Y2SiGe2 in C2/m was studied in RPA@r2SCAN, where its mixing energy relative to Y2Ge3 and Y2Si3 in the Immm structure equals 15.95 meV atom⁻¹.